Computed values

r²SCAN predicts that Co$_{2}$YSi$_{2}$ [No. 139] (remark: not checked against measurements) has a resistivity–mean free path product for transport along a, constant-λ approximation of 18.4 ×10⁻¹⁶ Ω m², a ρλ along the c axis at constant λ of 10.9 ×10⁻¹⁶ Ω m² and a directionally averaged resistivity–mean free path product, constant-λ approximation of 14.9 ×10⁻¹⁶ Ω m².
LAK predicts that CaZn11 [I41/amd] (r2SCAN structure) has a resistivity–mean free path product for transport along a, constant-λ approximation of 22.0 ×10⁻¹⁶ Ω m², a ρλ along the c axis at constant λ of 26.8 ×10⁻¹⁶ Ω m² and a resistivity × mean free path (constant MFP, based on direction-averaged conductivity) of 23.4 ×10⁻¹⁶ Ω m².